At the HSE06 level, a neutral molybdenum-site vacancy (VMo) in a sheet of HfMo2O8 (33-atom supercell) shows a calculated gap between filled and empty levels of 2.150 eV. At the r²SCAN+rVV10 level, aluminum on the manganese site (AlMn) (site 2 of 2) in Mn3O4Rb2 (No. 2) (substituted fraction x = 1/12) (remark: not the ground state) shows a calculated gap between filled and empty levels of 0.284 eV. At the LDA level, silicon on the phosphorus site (SiP) (next to 4 Ga) in Al2Ga4N3P3 (No. 3) (substituted fraction x = 1/6) shows a calculated gap between filled and empty levels of 0.000 eV. According to r²SCAN0, a neutral indium-site vacancy (VIn) (site 3 of 5) in ordered InP0.5As0.5 (No. 25) (32-atom supercell) (remark: doubtful: the moment doesn't fit the electron count, so bands are partly filled on this k-mesh) has a calculated gap between filled and empty levels of 0.000 eV, a net spin moment of the cell of 1.5 μB and a largest spin moment on one atom of 0.368 μB. At the vdW-DF-C09 level, lead on the scandium site (PbSc) in AlGaN3Sc (No. 156) (substituted fraction x = 1/4) shows a calculated gap between filled and empty levels of 0.000 eV. At the PBEsol level, cadmium on the mercury site (CdHg) (site 1 of 2) in GeHg2Te4 (No. 82) (substituted fraction x = 1/10) shows a calculated gap between filled and empty levels of 0.078 eV. According to HSE06, Ti substituting for Sc in delafossite ScCuO2 (R-3m) (1 in 13) has a calculated gap between filled and empty levels of 2.326 eV, a net spin moment of the cell of 1 μB and a largest spin moment on one atom of 0.775 μB. According to r2SCAN, fluorine on the oxygen site (FO) (2-fold site) in AsAuO3 (No. 12) (substituted fraction x = 1/24) has a calculated gap between filled and empty levels of 0.000 eV. According to HSE06, a neutral phosphorus-site vacancy (VP) (site 4 of 4) in Al7As4InP4 (No. 6) (32-atom supercell) has a calculated gap between filled and empty levels of 0.000 eV. At the PBEsol level, antimony on the tellurium site (SbTe) (site 1 of 5) in ordered GeS0.375Te0.625 (No. 6) (substituted fraction x = 1/10) shows a calculated gap between filled and empty levels of 0.000 eV. At the PBEsol level, neutral phosphorus on the aluminum site (PAl) in AlGa2InP4 (No. 156) (32-atom supercell) shows a calculated gap between filled and empty levels of 0.000 eV. According to HSE06, a neutral phosphorus-site vacancy (VP) (site 1 of 3) in Al5InP3Sb3 (No. 156) (48-atom supercell) has a calculated gap between filled and empty levels of 0.000 eV.